Computed values

crystal & system & theory & remark & isotropic ⁹¹Zr hyperfine coupling a [MHz] \\
\hline
baddeleyite (zirconia) & substitutional Os on the Zr site, charge 0, spin 1, about C1 symmetry, nucleus: Zr with 7 O at 2.04 to 2.31 Å, 3.41 Å from the atom with the most spin & DD-PBE0 on HSE06 geometries & hardly checked against measurements for such a metal; the isotropic part is numerically unsure by about 3 MHz; the isotropic part lacks core polarization & -6.43 \\